First-principles data

| crystal | symmetry | case | method | remark | gallium-69 contact hyperfine constant [MHz] | b(⁶⁹Ga) (axial hf term, A∥ = a + 2b) [MHz] |
|---|---|---|---|---|---|---|
| β-gallium(III) oxide | - | Mg_Ga-C_O, charge +2, spin 1/2, on the O site with 3 Ga at a mean 1.91 Å and the Ga site with 6 O at a mean 2.00 Å, about C1 symmetry, nucleus: Ga with 5 O at 1.88 to 2.05 Å, 2.49 Å from the atom with the most spin | DD-PBE0 on HSE06 geometries | the isotropic part lacks core polarization | -36.8 | 6.65 |
| hexagonal gallium(III) nitride | - | Li_Ga-In_Ga, charge 0, spin 1, about C1 symmetry, nucleus: Ga with 4 N at 1.92 to 1.95 Å, 1.95 Å from the atom with the most spin | r2SCAN on HSE06 geometries | the isotropic part lacks core polarization; in a test radical the isotropic part was over 25% off the all-electron value | -50.9 | 0.94 |
| zincblende gallium(III) phosphide | F-43m | V_Ga-S_P, charge 0, spin 1, about C3v symmetry, nucleus: Ga with 4 P at 2.34 to 2.37 Å, 2.34 Å from the atom with the most spin, mean of 3 alike | HSE06 | the isotropic part lacks core polarization | -23.9 | 0.83 |
| zincblende gallium(III) arsenide | - | Zn_Ga-Si_As, charge -1, spin 1/2, about C3v symmetry, nucleus: Ga with 4 As at 2.45 to 2.46 Å, 6.14 Å from the atom with the most spin, mean of 3 alike | DD-PBE0 on HSE06 geometries | the isotropic part lacks core polarization | 7.71 | 2.40 |